Simulation summary

formula	system	method	remark	segregation energy relative to a substitutional site in bulk Mo (negative = favorable segregation) [eV]
Pd at the Σ5 (310)[001] symmetric tilt grain boundary in bcc Mo	substituting for Mo 1.2 Å from the boundary plane, one solute atom per 0.78 nm²	r2SCAN meta-GGA	this method missed its lab check	-0.81